the reaction cyclo[CH(SiCl)CHCHCHCH]* → (Cp)* + SiCl* on Si-terminated CoSi2(111) | rev-vdW-DF2 (remark: this method missed its lab check) | activation barrier relative to the adsorbed reactant 0.89 eV
bare amorphous InGaZnO4 substrate, N atom (bonded to 2 C and Hf) of intact adsorbed Hf(NMe2)4, surface concentration Γ = 0.86 nm⁻² | r2SCAN+rVV10 (remark: one small patch, and a learned potential made the glass; partly dissociated, with a bond stretched by over 18%) | d_N-C 1.45 Å | d_N-Hf 2.05 Å | height above the topmost non-hydrogen atom of the adsorbate-free surface 2.5 Å
N on Se's site beside a vacancy of Se in the same plane in free-standing monolayer 2H-WSe2 | r2SCAN+rVV10 | stable defect charge q (EF = midgap) -1 e
gas-phase dissociation SiMe3(SMe)⁺ → SiMe2(SMe)⁺ + CH3 | ωB97M-V//ωB97X-D3(BJ) (remark: not checked against measurements) | E_diss at 0 K 1.51 eV
freestanding (001)-oriented ZrO2 thin film 6 cation layers thick, cut from the ferroelectric orthorhombic Pca2_1 phase, polar axis c, each side gains 2 H2O for every 27 Å² cell, face names follow the film's polarization when cut | r2SCAN on r2SCAN+rVV10 geometries (remark: not checked against measurements; the film left that phase as it relaxed, and what it became depends on the search) | slab energy in excess of the bulk crystal and free H2O at 0 K, divided by the total area of both surfaces -0.203 J/m^2 | energy with respect to the bulk monoclinic (P21/c) phase and isolated H2O at 0 K -6.5 meV per cation
F-covered amorphous HfO2 (6.7 F atoms/nm²), ligand transfer F* + Hacac → acac* + HF, which hands acac to a top Hf atom (originally bonded to 5 F and 1 O), lateral cell area of 1.19 nm² | r2SCAN+rVV10 (remark: one patch of a glass that a learned potential made; the product has a lower form; the surface is metastable, as it has a lower form) | difference in zero-point vibrational energy between the separated products and the separated reactants -0.12 eV
transfer of one hydrogen atom from SiH2Cl2* to the surface, leaving SiHCl2*, on Cl-modified CoSi(100) (Co/Si-terminated, 8.5 preadsorbed Cl/nm²), simulation cell of 1.17 nm² in the surface plane | r2SCAN+rVV10//rev-vdW-DF2 (remark: the same calculation in rev-vdW-DF2 missed its lab check on clean surfaces' barriers; the surface itself rearranges; it may split as it lands; the energy of spin polarization is rev-vdW-DF2's; getting through the layer probably has a higher barrier; the slab's lower magnetic state isn't used; the top lies below the separated reactants or products) | activation barrier relative to the adsorbed reactant 0.81 eV
gas-phase ligand-exchange reaction MoCl5 + SiH3N(CH3)2 → Mo(N(CH3)2)Cl4 + SiH3Cl | r2SCAN-D4//ωB97X-D3(BJ) (remark: not checked against measurements) | ΔrH(298 K) -79.8 kJ mol⁻¹
wurtzite gallium nitride (P6_3mc, #186), oxygen interstitial, -2 charge state, excluding phonon scattering by free carriers, isotropic average | r2SCAN + T-matrix and Boltzmann transport (remark: this method missed its lab check on dopants that give free carriers; the defect's scattering is probably a little low) | defect concentration at which κ_latt(300 K) is 10% below its defect-free value 4.7e+18 cm^-3 | defect concentration at which κ_latt(300 K) is 50% below its defect-free value 5.9e+19 cm^-3
phosphorus on the indium site near the HfO2/InP(001) interface (In-terminated InP), 3.6 Å into the InP from interface 1, the upper cation-terminated (001) face of InP against HfO2, at a site bonded to 4 P | TASK (remark: one site in one model; includes a wider rearrangement of the stack; its depth differs with its charge; the same calculation in HSE06 missed its lab check) | energy of the +2/0 transition level relative to the valence-band edge of InP 1.14 eV
gas-phase reaction Cu(acac)2 → Cu(acac) + acac, acac: acetylacetonate | r2SCAN+rVV10//PBE0-D3(BJ) (remark: not checked against measurements) | ΔrH(298 K) 334.8 kJ mol⁻¹
restructured amorphous Si3N4 surface bearing NH2 and NH following uptake of 0.9 HCl per nm², lateral cell area of 1.16 nm² | r2SCAN+rVV10 (remark: a rebuilt layer, which a real surface needn't reach; one patch of a glass that a learned potential made) | mean net atomic charge (Bader) of added Cl with 1 Si neighbours -0.81 e | mean Cl-Si bond distance for added Cl coordinated to 1 Si 2.085 Å
SiMe3(OMe) adsorbed on bare Rh(111), coverage 1.01 per nm², intact | r2SCAN+rVV10 | sum of the net atomic Bader charges over the adsorbate 0.01 e | work function change upon adsorption -1.28 eV
Si(001)-(2×1) with SB steps lacking rebonded edge atoms and H passivation away from the reaction site, reaction GeH2(g) → GeH2* (addition to dangling bonds; the Ge atom bridges the two sites) at two neighbouring atoms of a step's edge (bare Si and bare Si), 4.73 nm² slab cell | r2SCAN+rVV10 (remark: not checked against measurements; a structure isn't fully relaxed; one of the step's bonds has already formed) | pre-reaction adsorption energy, negative when bound -2.12 eV
gas-phase dissociative electron attachment e⁻ + Ru(OMe)2 → Ru(OMe)⁻ + OCH3 | PBE0-D3(BJ)//ωB97X-D3(BJ) (remark: not checked against measurements; a ground state's spin is unsure) | reaction threshold energy from thermochemistry at 0 K 2.50 eV
arsenic triselenide (C2/m, #12), tungsten interstitial | r2SCAN+rVV10 (remark: the spin is unsure; a lower state may be missing) | number of unpaired electrons per defect of charge +5 1 | number of unpaired electrons per defect of charge +4 0.0 | number of unpaired electrons per defect of charge +2 0.0 | number of unpaired electrons per defect of charge 0 0.0 | number of unpaired electrons per defect of charge -2 0.0 | local magnetic moment on the W atom in charge state +5, within its PAW sphere 0.57 Bohr magnetons
aqueous complexation reaction [Fe(H2O)6]³⁺ + SO3²⁻ = [Fe(SO3)(H2O)5]⁺ + H2O, ligand, in any protonation state: sulfite | ωB97M-V/SMD//B3LYP-D4 with no outer waters (remark: this method missed its lab check; the method's mean absolute error on like measurements is 8.1 log units) | log₁₀ K_bind (25 °C) 28.9 | standard reaction Gibbs energy at 25 °C -165.0 kJ mol⁻¹
α-quartz SiO2 (P3221), Sb on Si's site, net spin 0 μB at charge +1 and 1 μB at charge 0 | HISS (remark: such values missed their lab check) | vertical emission energy for radiative electron capture at charge state +1 2.54 eV | vertical electron photoionization energy of the defect in charge state 0 6.77 eV | Eem for hole capture at q = 0 (vertical, if radiative) 2.21 eV | vertical photoionisation energy for hole release from charge state +1 6.43 eV
CH2CHCHCH2 on the (111) surface of iridium | rev-vdW-DF2 (remark: this method missed its lab check) | E_ads (negative if bound) -2.43 eV | formation energy (reference species: CH4(g), H2(g)) 2.34 eV
adsorbed HfCl4 on clean In0.5Ga0.5As(110), associative (non-dissociative) adsorption at 0.69 nm⁻² | r2SCAN+rVV10 (remark: the alloy is an ordered stand-in) | sum of the net atomic Bader charges over the adsorbate -0.26 e | VL shift upon adsorption 0.40 eV
rutile tin dioxide, hydrogen interstitial, charge +1, Cs symmetry, atom: the defect's H, with 1 O as neighbours | r²SCAN | on-site force constant along the stiffest axis (all other atoms fixed) 39.4 eV/Å² | on-site force constant along the intermediate principal axis (all other atoms fixed) 4.91 eV/Å² | on-site force constant along the softest direction (all other atoms fixed) 2.51 eV/Å² | harmonic zero-point energy difference (H minus D) 92 meV
the reaction Ru(CO)4* → Ru(CO)3* + CO* on Al-terminated RuAl(100) precovered with 3.7 C2H5 per nm², 1.07 nm² cell | harmonic transition-state theory on rev-vdW-DF2 (remark: this method missed its lab check on clean surfaces' barriers; the layer rearranges into a higher form than its reference, and a lower one may exist; may be too fast, as any rise to the separated fragments isn't counted) | log10 of the reactive uptake coefficient at 300 °C, excluding site blocking by the layer 0.0
gas-phase dissociative electron attachment e⁻ + RuCpMe(CO) → RuMe(CO) + Cp⁻ | ωB97M-V//ωB97X-D3(BJ) (remark: not checked against measurements) | reaction threshold energy from thermochemistry at 0 K 1.99 eV
gas-phase dissociation nOctSH⁺ → CH2CH2CH2CH2CH2CH2SH⁺ (rearranged) + C2H5, parent molecule: 1-octanethiol | ωB97M-V//ωB97X-D3(BJ) (remark: not checked against measurements) | E_diss at 0 K 0.39 eV